When Y4Si3H4Br4F10 (space group P-1) is calculated with hybrid DFT (HSE06), the calculated direct gap Eg^dir is 3.24 eV and the calculated band gap including spin-orbit coupling is 3.11 eV.